polar orthorhombic (Pca21) Hf0.5Zr0.5O2 with Ga on 6.25% of the cation sites and compensating vacancies on 1.56% of the O sites, (111) film, 0% epitaxial strain, one Hf15Zr15Ga2O63 SQS supercell by DFT-PBEsol (remark: not checked against measurements) -> mean static k value at fixed strain 25.8, out-of-plane static dielectric constant at fixed strain 26.7, mean high-frequency relative permittivity 5.26, static dielectric constant for E ∥ a (long axis), clamped cell 21.4, strain-clamped static dielectric constant εbb 26.8, static k value along the polar c axis at fixed strain 29.0
perovskite SrTiO3 with 1 Ga for Ti and 1 interstitial H in 4 formula units, lowest arrangement found, stress-free, space group Pm, pseudocubic axes a ≤ b ≤ c, single domain at 0 K and fixed strain by DFT (LDA) (remark: the same calculation in r2SCAN+rVV10 missed its lab check; functionals disagree over twofold along one direction; the cell is polar, so this may be a frozen ferroelectric's response; omits the quantum motion that keeps real SrTiO3 non-polar) -> orientationally averaged static dielectric constant 86.0, a-axis static dielectric constant 54.5, static κ along the b axis 93.5, static dielectric constant along c 110
perovskite BaSnO3, (111) film at +2% biaxial strain, space group R-3m, pseudocubic axes a ≤ b ≤ c, single domain at 0 K and fixed strain by r²SCAN+rVV10 with PBEsol's Born charges and ε∞ (remark: not checked against measurements; functionals give different space groups) -> orientationally averaged static dielectric constant 20.6, zero-frequency dielectric constant for E ⊥ film plane 18.7, a-axis static dielectric constant 20.6, static κ along the b axis 20.6, static dielectric constant along c 20.6
tetragonal (P42/nmc) HfO2 with Y on 12.5% of the cation sites and compensating vacancies on 3.12% of the O sites, clamped to the polar phase's (111) plane at +2% biaxial strain, in its own lowest orientation, one quasi-random Hf28Y4O62 cell by DFT (r2SCAN) (remark: the same calculation in r2SCAN+rVV10 missed its lab check; the tetragonal cell is distorted, and is tetragonal only on average) -> mean static k value at fixed strain 34.9, static permittivity normal to the film at fixed strain, with its fourfold axis at about 55° to the film's normal 26.5, smallest principal component of the clamped static dielectric tensor 25.6, intermediate principal static dielectric constant at constant strain 32.2, largest principal static relative permittivity ε^S 47.0
perovskite cell of 4 SrTiO3 units with 3 of its strontium atoms replaced by barium, lowest arrangement found, (001) film at +3% biaxial strain, space group Pmm2, pseudocubic axes a ≤ b, single domain at 0 K and fixed strain by DFT-PBEsol (remark: the same calculation in r2SCAN+rVV10 missed its lab check; for one orientation of the dopants; the cell is polar, so this may be a frozen ferroelectric's response; omits the quantum motion that keeps real SrTiO3 non-polar) -> orientationally averaged static dielectric constant 46.1, zero-frequency dielectric constant for E ⊥ film plane 72.7, a-axis static dielectric constant 32.7, static κ along the b axis 32.7, static dielectric constant along c 72.7
Al-doped tetragonal (P42/nmc) Hf0.5Zr0.5O2 with Al on 6.25% of cation sites and compensating vacancies on 1.56% of O sites, epitaxially strained to the (001) plane of the polar phase at -1% biaxial strain, in its own lowest-energy orientation, single Hf15Zr15Al2O63 SQS by r²SCAN+rVV10 (remark: this method missed its lab check; functionals disagree widely) -> mean static k value at fixed strain 56.8, static permittivity normal to the film at fixed strain, with its fourfold axis in the film's plane 76.2, smallest principal component of the clamped static dielectric tensor 18.3, intermediate principal static dielectric constant at constant strain 57.6, largest principal static relative permittivity ε^S 94.5
tetragonal (P42/nmc) ZrO2 with Al on 6.25% of the cation sites and compensating vacancies on 1.56% of the O sites, clamped to the polar phase's (111) plane at -3% biaxial strain, in its own lowest orientation, one quasi-random Zr30Al2O63 cell by DFT (r2SCAN) (remark: the same calculation in r2SCAN+rVV10 missed its lab check; the tetragonal cell is distorted, and is tetragonal only on average; linear only in small fields) -> mean static k value at fixed strain 34.7, static permittivity normal to the film at fixed strain, with its fourfold axis at about 55° to the film's normal 39.3, smallest principal component of the clamped static dielectric tensor 18.5, intermediate principal static dielectric constant at constant strain 36.3, largest principal static relative permittivity ε^S 49.3
polar orthorhombic (Pca21) Hf0.5Zr0.5O2 with Tb on 12.5% of the cation sites and compensating vacancies on 3.12% of the O sites, cell and ions relaxed to zero stress, single Hf14Zr14Tb4O62 SQS cell by DFT-PBEsol -> mean static k value at fixed strain 25.8, static dielectric constant for E ∥ a (long axis), clamped cell 21.9, strain-clamped static dielectric constant εbb 26.1, static k value along the polar c axis at fixed strain 29.4
rutile TiO2 codoped with 1 In_Ti and 1 Cl_O per 8 f.u., lowest-energy ordering found, stress-free Cm structure, ideal rutile setting with a ≤ b, clamped single-domain response at 0 K by r²SCAN+rVV10 with PBEsol's Born charges and ε∞ (remark: this method missed its lab check; a very soft mode makes the permittivity uncertain along one axis; the cell is polar, so this may be a frozen ferroelectric's response; undoped rutile TiO2 comes out much too soft) -> orientationally averaged static dielectric constant 233, a-axis static dielectric constant 340, static κ along the b axis 311, static dielectric constant along c 48.3
monoclinic P21/c HfO2 doped with 12.5% Ti on the cation sites, epitaxially strained to the (001) plane of the polar phase at -2% biaxial strain, in its own lowest-energy orientation, single Hf28Ti4O64 SQS by r²SCAN+rVV10 (remark: not checked against measurements) -> mean static k value at fixed strain 18.7, clamped static out-of-plane κ for the long axis along the film normal and the 2-fold axis in the film plane 15.5, mean high-frequency relative permittivity 4.88, smallest principal component of the clamped static dielectric tensor 14.9, intermediate principal static dielectric constant at constant strain 20.3, largest principal static relative permittivity ε^S 21.0
polar orthorhombic (Pca21) HfO2 with La on 6.25% of the cation sites, Gd on 6.25% of the cation sites and compensating vacancies on 3.12% of the O sites, stress-free, one quasi-random Hf28La2Gd2O62 cell by DFT (r2SCAN) -> mean static k value at fixed strain 23.6, static dielectric constant for E ∥ a (long axis), clamped cell 20.3, strain-clamped static dielectric constant εbb 24.4, static k value along the polar c axis at fixed strain 26.3
8-formula-unit perovskite SrHfO3 cell containing 2 Sc in place of Hf and 1 vacant O site, most stable configuration found, fully relaxed, Pm symmetry, pseudocubic a ≤ b ≤ c, clamped single-domain values at 0 K by r²SCAN+rVV10 with PBEsol's Born charges and ε∞ (remark: this method missed its lab check) -> orientationally averaged static dielectric constant 25.3, a-axis static dielectric constant 26.6, static κ along the b axis 24.8, static dielectric constant along c 24.5
monoclinic P21/c HfO2 doped with 18.8% Sn on the cation sites, cell and ions relaxed to zero stress, single Hf26Sn6O64 SQS cell by r²SCAN+rVV10 -> mean static k value at fixed strain 17.7, smallest principal component of the clamped static dielectric tensor 14.2, intermediate principal static dielectric constant at constant strain 18.0, largest principal static relative permittivity ε^S 21.0
monoclinic P21/c HfO2 doped with 6.25% Te on the cation sites, cell and ions relaxed to zero stress, single Hf30Te2O64 SQS cell by DFT-PBEsol -> mean static k value at fixed strain 19.6, smallest principal component of the clamped static dielectric tensor 16.6, intermediate principal static dielectric constant at constant strain 20.6, largest principal static relative permittivity ε^S 21.5
vacancy-compensated In-doped ZrO2 (monoclinic, P21/c) with 6.25% In on cation sites and 1.56% vacancies on O sites, epitaxially strained to the (001) plane of the polar phase at 0% biaxial strain, in its own lowest-energy orientation, single Zr30In2O63 SQS by DFT (r2SCAN) (remark: not checked against measurements) -> mean static k value at fixed strain 19.8, clamped static out-of-plane κ for the long axis along the film normal and the 2-fold axis in the film plane 16.6, mean high-frequency relative permittivity 4.82, smallest principal component of the clamped static dielectric tensor 16.3, intermediate principal static dielectric constant at constant strain 21.4, largest principal static relative permittivity ε^S 21.8
ZrO2:(Y,F) in the polar Pca2₁ phase, 12.5% cation-site Y and 6.25% anion-site F, cell and ions relaxed to zero stress, single Zr28Y4O60F4 SQS cell by r²SCAN+rVV10 -> mean static k value at fixed strain 23.7, static dielectric constant for E ∥ a (long axis), clamped cell 20.6, strain-clamped static dielectric constant εbb 24.7, static k value along the polar c axis at fixed strain 25.9
Sc-doped SrTiO3 perovskite with 1 Sc on Ti sites and 1 interstitial hydrogen per 4 f.u., lowest-energy configuration found, zero stress, space group P1, pseudocubic axes a ≤ b ≤ c, single-domain response at 0 K and constant strain by r²SCAN+rVV10 with PBEsol's Born charges and ε∞ (remark: this method missed its lab check; functionals disagree over twofold along one direction; the cell is polar, so this may be a frozen ferroelectric's response; omits the quantum motion that keeps real SrTiO3 non-polar) -> orientationally averaged static dielectric constant 113, a-axis static dielectric constant 61.5, static κ along the b axis 245, static dielectric constant along c 33.9
(Al,Si):HfO2, tetragonal P42/nmc, 6.25% Al plus 3.12% Si cation-site substitution with compensating vacancies on 1.56% of O sites, cell and ions relaxed to zero stress, single Hf29Al2SiO63 SQS cell by DFT (r2SCAN) (remark: the same calculation in r2SCAN+rVV10 missed its lab check; the tetragonal cell is distorted, and is tetragonal only on average) -> mean static k value at fixed strain 29.4, smallest principal component of the clamped static dielectric tensor 18.9, intermediate principal static dielectric constant at constant strain 32.5, largest principal static relative permittivity ε^S 36.9
C-doped t-Hf0.5Zr0.5O2 (P42/nmc, 6.25% C on cation sites), cell and ions relaxed to zero stress, single Hf15Zr15C2O64 SQS cell by DFT (LDA) (remark: the same calculation in r2SCAN+rVV10 missed its lab check; the tetragonal cell is distorted, and is tetragonal only on average) -> mean static k value at fixed strain 27.1, smallest principal component of the clamped static dielectric tensor 22.5, intermediate principal static dielectric constant at constant strain 27.7, largest principal static relative permittivity ε^S 31.3
monoclinic (P21/c) Hf0.5Zr0.5O2 with Ge on 6.25% of the cation sites, clamped to the polar phase's (111) plane at 0% biaxial strain, in its own lowest orientation, one quasi-random Hf15Zr15Ge2O64 cell by r²SCAN+rVV10 (remark: not checked against measurements; the monoclinic phase is strongly distorted) -> mean static k value at fixed strain 27.0, strain-clamped static permittivity along the film normal, long axis at ~55° and twofold axis at ~55° to the normal, normal within its acute angle 22.7, mean high-frequency relative permittivity 4.70, smallest principal component of the clamped static dielectric tensor 16.8, intermediate principal static dielectric constant at constant strain 24.7, largest principal static relative permittivity ε^S 39.4
tetragonal P42/nmc phase of ZrO2 with Al on 6.25% of the cation sublattice, 1.56% of O sites vacant for charge compensation and a further 1.56% vacant without compensation, cell and ions relaxed to zero stress, single Zr30Al2O62 SQS cell by r²SCAN+rVV10 (remark: this method missed its lab check) -> mean static k value at fixed strain 40.6, smallest principal component of the clamped static dielectric tensor 19.6, intermediate principal static dielectric constant at constant strain 46.2, largest principal static relative permittivity ε^S 55.9
Y,Ti-codoped polar orthorhombic (Pca2_1) Hf0.5Zr0.5O2 with Y on 12.5% and Ti on 6.25% of the cation sites and compensating vacancies on 3.12% of the O sites, cell and ions relaxed to zero stress, single Hf13Zr13Y4Ti2O62 SQS cell by hybrid DFT (HSE06) (remark: the polar phase is strongly distorted) -> mean static k value at fixed strain 24.5, static dielectric constant for E ∥ a (long axis), clamped cell 20.9, strain-clamped static dielectric constant εbb 25.2, static k value along the polar c axis at fixed strain 27.5
rock-salt phase of MgO, (001) film clamped to the lattice of VN, space group I4/mmm, pseudocubic axes a ≤ b, single domain at 0 K and fixed strain by DFT (LDA) (remark: not checked against measurements; r2SCAN+rVV10 misses the rise in permittivity seen in real (Be,Mg)O films) -> orientationally averaged static dielectric constant 9.17, zero-frequency dielectric constant for E ⊥ film plane 13.0, a-axis static dielectric constant 7.23, static κ along the b axis 7.23, static dielectric constant along c 13.0
monoclinic (P21/c) Hf0.5Zr0.5O2 with Ba on 6.25% of the cation sites and compensating vacancies on 3.12% of the O sites, stress-free, one quasi-random Hf15Zr15Ba2O62 cell by DFT (r2SCAN) -> mean static k value at fixed strain 19.5, smallest principal component of the clamped static dielectric tensor 16.3, intermediate principal static dielectric constant at constant strain 21.1, largest principal static relative permittivity ε^S 21.2